Q: What does GGA-PBEsol give for ZrAuLi [I4mm]?
A: The Hill-averaged shear modulus GH is 19.55 GPa, the E_VRH is 54.94 GPa, the C11 is 96.33 GPa, the C12 is 94.52 GPa, the C13 is 87.21 GPa and the C33 is 157.2 GPa.

Task: estimate the SevenNet-0 (machine-learned potential) result for Zr2Co2NiPd [C2/m].
Answer: Hill-averaged shear modulus GH 42.13 GPa, E_VRH 116.9 GPa, ν (Hill average) 0.387, longitudinal sound velocity vl (polycrystalline) 5.114 km/s, transverse acoustic velocity vT in polycrystalline form 2.194 km/s and Debye temperature (elastic) 301.2 K

Q: What does BEEF-vdW give for CsK2P [Fm-3m]?
A: The Hill-averaged shear modulus GH is 5.76 GPa, the E_VRH is 15.17 GPa, the C11 is 20.91 GPa, the C12 is 10.18 GPa and the C44 is 6.04 GPa.

Q: What does PET-OMat-S (machine-learned potential) give for Ag2SnSe2Te [Cmc21]?
A: The Hill-averaged shear modulus GH is 12.65 GPa, the E_VRH is 34.30 GPa, the ν (Hill average) is 0.355, the longitudinal sound velocity vl (polycrystalline) is 3.171 km/s, the transverse acoustic velocity vT in polycrystalline form is 1.502 km/s and the Debye temperature (elastic) is 160.8 K.

Task: estimate the GGA-PBEsol result for Ge6S5Se [P-3m1].
Answer: Hill-averaged shear modulus GH 52.69 GPa, E_VRH 126.7 GPa, C11 137.2 GPa, C12 28.55 GPa, C13 47.31 GPa and C33 117.3 GPa

Q: What does GGA-PBEsol give for Ba3Sr2SnS6 [C2]?
A: The Hill-averaged shear modulus GH is 26.36 GPa, the E_VRH is 66.75 GPa, the ν (Hill average) is 0.266, the longitudinal sound velocity vl (polycrystalline) is 4.380 km/s and the transverse acoustic velocity vT in polycrystalline form is 2.473 km/s.

Task: estimate the PET-OMat-S (machine-learned potential) result for Ba2NiAgAs2 [P-6m2].
Answer: Hill-averaged shear modulus GH 23.81 GPa, E_VRH 61.67 GPa, C11 90.68 GPa, C12 43.55 GPa, C13 31.13 GPa and C33 67.14 GPa

Q: What does SevenNet-l3i5 (machine-learned potential) give for SnB2TiSe6 [R-3]?
A: The Hill-averaged shear modulus GH is 14.20 GPa, the E_VRH is 37.50 GPa, the C11 is 68.05 GPa, the C12 is 28.91 GPa, the C13 is 23.76 GPa and the C33 is 39.12 GPa.